Simulation summary

We ran LAK on orthorhombic Fe₄Co₃Pt (space group Cmmm, #65) and found that its density of states within about 0.2 eV of the Fermi level is 0.630 states/eV per atom, its spin polarisation near the Fermi level is -60.16 % and its largest spin moment on one atom is 3.189 μB.
We ran DFT (PBEsol) on cubic AgCdSb (space group F4̄3m, #216) and found that its density of states within about 0.2 eV of the Fermi level is 0.310 states/eV per atom and its mean Fermi velocity is 9.222 10⁵ m/s.
We ran DFT (PBEsol) on rutile-type WO₂ and found that its density of states within about 0.2 eV of the Fermi level is 0.241 states/eV per atom.
When rocksalt TaC (space group Fm3̄m, #225) is calculated with DFT (PBE), the density of states within about 0.2 eV of the Fermi level is 0.314 states/eV per atom and the mean Fermi velocity is 9.620 10⁵ m/s.
When cubic BiAlH₆ (space group Fm3̄m, #225) is calculated with SCAN, the density of states within about 0.2 eV of the Fermi level is 0.084 states/eV per atom.
We ran DFT (r2SCAN) on tetragonal TaWSe₈ (space group P422, #89) and found that its density of states within about 0.2 eV of the Fermi level is 0.274 states/eV per atom.
When rhombohedral AlBAsSb (space group R3m, #160) (at 1 GPa) is calculated with SCAN, the density of states within about 0.2 eV of the Fermi level is 0.284 states/eV per atom.
When SrRu2TiO6 (space group P4/mmm) is calculated with DFT-LDA, the density of states within about 0.2 eV of the Fermi level is 0.897 states/eV per atom, the spin polarisation near the Fermi level is 5.50 % and the largest spin moment on one atom is 0.632 μB.
We ran DFT (PBE) on Hf3NbC2N2 (space group Cm) (-4.5% uniaxial strain along [001], other dimensions held) and found that its density of states within about 0.2 eV of the Fermi level is 0.280 states/eV per atom and its uniaxial stress, positive in tension is -25.58 GPa.
When rhombohedral La₂WS₆ (space group R3̄, #148) (at 1.5 GPa) is calculated with DFT (PBE) (remark: doubtful), the density of states within about 0.2 eV of the Fermi level is 0.160 states/eV per atom.
When tetragonal NbMoC (space group P4/nmm, #129) is calculated with WC, the density of states within about 0.2 eV of the Fermi level is 0.522 states/eV per atom.
When orthorhombic ordered TiSi₀.₅Ge₀.₅ (space group Pmmm, #47) (-1.5% biaxial strain in the (001) plane, other dimensions held) is calculated with DFT-LDA, the density of states within about 0.2 eV of the Fermi level is 0.570 states/eV per atom, the energy relative to the unstrained cell is 8.091 meV/atom and the mean in-plane stress, positive in tension is -6.113 GPa.